First-principles data

Ba8Hf3Zr5O24 (No. 221); r2SCAN; density ρ 6.96 g/cm³; energy relative to competing phases 0 meV atom⁻¹; cohesive energy 6.91 eV atom⁻¹
MgNbN2 (No. 194); r2SCAN; density ρ 5.81 g/cm³; cohesive energy 5.68 eV atom⁻¹; density of states at the Fermi energy 0.329 per eV per atom
ScMg3B8 (No. 191); r2SCAN; density ρ 2.93 g/cm³; energy relative to competing phases -14 meV atom⁻¹; cohesive energy 5.27 eV atom⁻¹; density of states at the Fermi energy 0.15 per eV per atom
RaSc2O4 (No. 62); r2SCAN; density ρ 6.48 g/cm³; energy relative to competing phases 101 meV atom⁻¹; cohesive energy 6.42 eV atom⁻¹
CaY3Te3I2 (No. 156); r2SCAN+rVV10; density ρ 5.39 g/cm³; energy relative to competing phases 48 meV atom⁻¹; cohesive energy 4.47 eV atom⁻¹; density of states at the Fermi energy 0.48 per eV per atom
W2ReO8F (No. 12); PBEsol; density ρ 7.07 g/cm³; energy relative to competing phases -21 meV atom⁻¹; density of states at the Fermi energy 0.22 per eV per atom
W6O15N (No. 10); r2SCAN; density ρ 7.67 g/cm³; energy relative to competing phases 33 meV atom⁻¹; cohesive energy 6.47 eV atom⁻¹; density of states at the Fermi energy 0.22 per eV per atom
Ni3AlTe2 (No. 194); r2SCAN+rVV10; density ρ 7.03 g/cm³; energy relative to competing phases 21 meV atom⁻¹; cohesive energy 4.28 eV atom⁻¹; density of states at the Fermi energy 0.62 per eV per atom
Ca4CrTiV2O12 (No. 2); r2SCAN+U; density ρ 4.25 g/cm³; energy relative to competing phases 25 meV atom⁻¹
Ag4Au3Cd4 (No. 71); r2SCAN; density ρ 12.13 g/cm³; energy relative to competing phases 16 meV atom⁻¹; cohesive energy 2.50 eV atom⁻¹; density of states at the Fermi energy 0.26 per eV per atom
HfS2 (No. 194); r2SCAN+D4; density ρ 5.92 g/cm³; energy relative to competing phases 244 meV atom⁻¹ [experiment: HfS2 (hexagonal, P-3m1): density 6.03 g/cm³ (theoretical density)]
Hf3S4 (No. 221); r2SCAN; density ρ 8.29 g/cm³; energy relative to competing phases 203 meV atom⁻¹; cohesive energy 5.98 eV atom⁻¹; density of states at the Fermi energy 0.46 per eV per atom
Ta3C (No. 71); rev-vdW-DF2; density ρ 15.21 g/cm³; energy relative to competing phases 178 meV atom⁻¹; density of states at the Fermi energy 0.62 per eV per atom
SnV6O8F6 (No. 12); r2SCAN; density ρ 4.11 g/cm³; energy relative to competing phases 58 meV atom⁻¹; cohesive energy 5.58 eV atom⁻¹
RbBiS2 (No. 166); r2SCAN; density ρ 5.16 g/cm³; energy relative to competing phases -44 meV atom⁻¹; cohesive energy 3.14 eV atom⁻¹
La2Co2O5 (No. 62); r2SCAN+U; density ρ 6.34 g/cm³; energy relative to competing phases 24 meV atom⁻¹